Computed values

r2SCAN predicts that an O atom (bonded to 3 In and 1 Ga; 2.66 Å from the defect) at interstitial H (charge +1; as a hydroxyl; nearest metals Zn at 2.4 Å, In at 2.6 Å, In at 2.9 Å, In at 3.1 Å and Ga at 3.2 Å) in a-InGaZnO4 at a low density of 5.24 g/cm³ (remark: such values missed their lab check; a learned potential made the glass) has a quadrupole coupling C_Q of ¹⁷O of -3.12 MHz and a field-gradient asymmetry η of 0.53.